Simulation summary

SiSe2 [I-42d] by r2SCAN+rVV10 => hole mass in the heaviest direction 1.16 mₑ, holes' distance to the next band at their edge 0.67 eV, electrons' least distance to the next band, among the states near their edge 0.00 eV, holes' least distance to the next band, among the states near their edge 0.32 eV
Na₂CuSb [Cmcm] by r2SCAN+rVV10 => hole mass in the heaviest direction 1.13 mₑ, holes' distance to the next band at their edge 0.41 eV, electrons' least distance to the next band, among the states near their edge 0.03 eV, holes' least distance to the next band, among the states near their edge 0.17 eV, greatest mass of either carrier in any direction 1.13 mₑ
indium monochloride [Cmcm] by r2SCAN => hole mass in the heaviest direction 1.74 mₑ, holes' distance to the next band at their edge 1.80 eV, electrons' least distance to the next band, among the states near their edge 1.14 eV, holes' least distance to the next band, among the states near their edge 1.64 eV, limited density-of-states mass of the electrons in r2SCAN 0.50 mₑ
Mg₂ScO₂N [I4/mmm] by r2SCAN => hole mass in the heaviest direction 48.57 mₑ, density-of-states mass of the holes 1.66 mₑ, holes' distance to the next band at their edge 0.00 eV, holes' least distance to the next band, among the states near their edge 0.00 eV, distance from the holes' edge to the other spin's 0.00 eV
aluminium thiophosphate [P222] by r2SCAN => hole mass in the heaviest direction 4.39 mₑ, holes' distance to the next band at their edge 0.80 eV, electrons' least distance to the next band, among the states near their edge 0.06 eV, holes' least distance to the next band, among the states near their edge 0.65 eV, limited density-of-states mass of the electrons in r2SCAN 3.18 mₑ
Tl₂CdSnTe₄ [I4̄2m] by r2SCAN+rVV10 => hole mass in the heaviest direction 1.35 mₑ, holes' distance to the next band at their edge 0.63 eV, electrons' least distance to the next band, among the states near their edge 1.48 eV, holes' least distance to the next band, among the states near their edge 0.54 eV, complexity factor of the electrons 3.8
BaPb₃Se₄ [Pm3̄m] by r2SCAN+rVV10 => hole mass in the heaviest direction 0.21 mₑ, holes' distance to the next band at their edge 0.00 eV, electrons' least distance to the next band, among the states near their edge 0.23 eV, holes' least distance to the next band, among the states near their edge 0.00 eV, mean mass of the heavier carrier 0.21 mₑ
Pb₃Se₂Br₂ [R3̄m] by r2SCAN => hole mass in the heaviest direction 1.31 mₑ, holes' distance to the next band at their edge 0.94 eV, electrons' least distance to the next band, among the states near their edge 1.01 eV, holes' least distance to the next band, among the states near their edge 0.64 eV, mean mass of the heavier carrier in r2SCAN 0.48 mₑ
chalcopyrite magnesium germanium diarsenide by r2SCAN+rVV10 => hole mass in the heaviest direction 0.51 mₑ, holes' distance to the next band at their edge 0.23 eV, electrons' least distance to the next band, among the states near their edge 0.23 eV, holes' least distance to the next band, among the states near their edge 0.17 eV, mean mass of the heavier carrier 0.36 mₑ
Cs2CuScI6 [Fm-3m] by r2SCAN+rVV10 => hole mass in the heaviest direction 0.97 mₑ, holes' distance to the next band at their edge 0.00 eV, electrons' least distance to the next band, among the states near their edge 0.04 eV, holes' least distance to the next band, among the states near their edge 0.00 eV, distance from the electrons' edge to the other spin's 0.00 eV, distance from the holes' edge to the other spin's 0.00 eV
AgAlTe2 [I-42d] by r2SCAN+rVV10 => hole mass in the heaviest direction 0.70 mₑ, holes' distance to the next band at their edge 0.20 eV, electrons' least distance to the next band, among the states near their edge 0.41 eV, holes' least distance to the next band, among the states near their edge 0.12 eV, distance from the electrons' edge to the other spin's 0.00 eV, distance from the holes' edge to the other spin's 0.00 eV
CoScTe [F4̄3m] by r2SCAN+rVV10 => hole mass in the heaviest direction 0.56 mₑ, holes' distance to the next band at their edge 0.00 eV, electrons' least distance to the next band, among the states near their edge 1.03 eV, holes' least distance to the next band, among the states near their edge 0.00 eV, complexity factor of the electrons 11.5
rock-salt CdS [Fm-3m] by r2SCAN => hole mass in the heaviest direction 0.517 mₑ, holes' distance to the next band at their edge 0.00 eV; vs measured: CdS (P63mc): hole mass = 0.8 m_e (density-of-states)
AZTS [I4̄] by r2SCAN+rVV10 => hole mass in the heaviest direction 1.02 mₑ, holes' distance to the next band at their edge 0.22 eV, electrons' least distance to the next band, among the states near their edge 1.84 eV, holes' least distance to the next band, among the states near their edge 0.15 eV, mean mass of the heavier carrier 0.76 mₑ
Li₂HgO₂ [I4/mmm] by r2SCAN+rVV10 => hole mass in the heaviest direction 3.85 mₑ, holes' distance to the next band at their edge 0.00 eV, electrons' least distance to the next band, among the states near their edge 1.82 eV, holes' least distance to the next band, among the states near their edge 0.00 eV, distance from the electrons' edge to the other spin's 0.00 eV, distance from the holes' edge to the other spin's 0.00 eV
ScSI [Pmmn] by r2SCAN => hole mass in the heaviest direction 1.22 mₑ, density-of-states mass of the holes 0.61 mₑ, holes' distance to the next band at their edge 0.37 eV, holes' least distance to the next band, among the states near their edge 0.30 eV
HgAsO₃ [P3̄1m] by r2SCAN => hole mass in the heaviest direction 1.92 mₑ, holes' distance to the next band at their edge 0.94 eV, electrons' least distance to the next band, among the states near their edge 3.65 eV, holes' least distance to the next band, among the states near their edge 0.75 eV, distance from the electrons' edge to the other spin's 0.00 eV, distance from the holes' edge to the other spin's 0.00 eV
LiAlP₂Se₆ [P312] by r2SCAN => hole mass in the heaviest direction 2.91 mₑ, holes' distance to the next band at their edge 0.32 eV, electrons' least distance to the next band, among the states near their edge 0.04 eV, holes' least distance to the next band, among the states near their edge 0.19 eV, mean hole mass within the layers in r2SCAN 1.06 mₑ
MgGa₂Te₄ [I4̄] by r2SCAN+rVV10 => hole mass in the heaviest direction 0.83 mₑ, density-of-states mass of the holes 2.60 mₑ, holes' distance to the next band at their edge 0.00 eV, holes' least distance to the next band, among the states near their edge 0.00 eV
digallium pentatelluride [I4/m] by r2SCAN+rVV10 => hole mass in the heaviest direction 2.59 mₑ, holes' distance to the next band at their edge 0.57 eV, electrons' least distance to the next band, among the states near their edge 0.57 eV, holes' least distance to the next band, among the states near their edge 0.26 eV, mean mass of the heavier carrier 0.49 mₑ
K₂ZnSbCl [P6₃/mmc] by a calculation of effective masses (r2SCAN on HSE06's structure, without spin-orbit coupling) (remark: or more) => hole mass in the heaviest direction 50 mₑ
YHfTaO₆ [C2/c] by a calculation of effective masses (r2SCAN on HSE06's structure, without spin-orbit coupling) (remark: or more) => hole mass in the heaviest direction 50 mₑ
Pb2CdO2Cl2 [C2/m] by r2SCAN+rVV10 => hole mass in the heaviest direction 2.27 mₑ, holes' distance to the next band at their edge 0.97 eV, electrons' least distance to the next band, among the states near their edge 0.52 eV, holes' least distance to the next band, among the states near their edge 0.68 eV, mean electron mass within the layers 0.41 mₑ
RhSeCl [P6₃mc] by r2SCAN+rVV10 => hole mass in the heaviest direction 2.56 mₑ, holes' distance to the next band at their edge 0.34 eV, electrons' least distance to the next band, among the states near their edge 0.06 eV, holes' least distance to the next band, among the states near their edge 0.00 eV, distance from the electrons' edge to the other spin's 0.00 eV, distance from the holes' edge to the other spin's 0.00 eV